DFT results

compound  case  theory  remark  ΔE per H for filling the vacancy from H2(g), q = +2 (empty) → +1 (filled), EF = E_CBM (negative = favorable) [eV]
single H trapped at an O vacancy in amorphous In–Si–O with an In:Si cation ratio of 5:1  site-averaged (4 sites), 4 In around each site  HSE06 hybrid DFT  a learned potential made the glass; not checked against measurements  -0.36
single H trapped at an O vacancy in amorphous In–W–O with an In:W cation ratio of 5:1  average over sites  HSE06 hybrid DFT  a learned potential made the glass; not checked against measurements; only 6 of 12 sites gave a value  -0.55